DFT results

With r²SCAN+U, we obtain for Am3 Cr4 La1 O12 [Pm] a mean Bader basin volume (La) of 16.9 Å³, a mean Bader basin volume (Cr) of 7.3 Å³, a mean Bader basin volume (Am) of 16.6 Å³ and a mean Bader basin volume (O) of 11.2 Å³.

Calculations on Ba1 Ge6 Rh4 [I-42m] with r2SCAN meta-GGA yield a mean Bader basin volume (Ba) of 22.3 Å³, a mean Bader basin volume (Rh) of 18.1 Å³ and a mean Bader basin volume (Ge) of 17.9 Å³.